WC run on ruthenium, (0001)-oriented surface, 8.6 Å film finished: density of states within about 0.2 eV of the Fermi level = 1.258 states/eV per atom
DFT (PBEsol) run on FeMn (space group Pm-3m), (110)-oriented surface, 5.9 Å film (remark: doubtful: the cells may differ in a second way, such as a distortion that only some of them made, so their differences needn't come from the stated change) finished: density of states within about 0.2 eV of the Fermi level = 1.532 states/eV per atom